Within r2SCAN+rVV10//rev-vdW-DF2, CHCHCCH(O)CH2CH2CCH adsorbed on Rh(100) (remark: the same calculation in rev-vdW-DF2 missed its lab check) is found to have a formation energy (against CH4(g), H2O(g) and H2(g)) of 6.74 eV.